| formula | symmetry | case | theory | cell volume per atom [Å3/atom] |
|---|---|---|---|---|
| TaGe9 | Cmcm | - | r²SCAN | 22 |
| NiAl3O4(OH)4 | Pmn21 | - | r2SCAN+U | 7 |
| FeCo2Pd2 | I4/mmm | - | r²SCAN | 13 |
| CoO(CO2)F | P4/nmm | - | r2SCAN+U+rVV10 | 12 |
| Sr2MgS3 | P63/mmc | - | r2SCAN+rVV10 | 24 |
| HfCu2 | P63/mmc | without spin polarization | r²SCAN | 15 |
| MoAu3P2 | Cm | - | r2SCAN+rVV10 | 16 |
| NbCo2As3 | P-6m2 | without spin polarization | r2SCAN+rVV10 | 15 |